Simulation summary

Formula, Method, Remark, "d_min(Br–Sc), adsorbate Br to surface Sc [Å]", "d_min(Si–Sc), adsorbate Si to surface Sc [Å]", "d_min(I–Sc), adsorbate I to surface Sc [Å]", d_max(Br-Si) within the adsorbate [Å], Si-I bond length of the adsorbed species [Å]
"SiBr2I–ScSi(010) adsorption system (scandium/silicon surface termination, Miller indices in the c < a < b setting)", rev-vdW-DF2, "some starts fell apart, so it may be short-lived", 2.72, 2.73, 3.05, 2.49, 2.82